{"compound": "trigonal Zr3S2Se4", "space_group": "P-3m1, No. 164", "system": "neutral Se-on-S antisite (Se_S), 36-atom simulation cell, with respect to the elemental phases", "method": "PBE+D3(BJ)", "defect formation enthalpy ΔHf [eV]": 0.52}
{"compound": "orthorhombic HfCoSi", "space_group": "Imm2, No. 44", "system": "neutral Hf-site vacancy (V_Hf), biaxially strained by -0.75% in the (110) plane (ordered-cell indices), supercell of 24 atoms, chemical potentials of the pure elements", "method": "PET-OMat-S (machine-learned potential)", "defect formation enthalpy ΔHf [eV]": 1.38}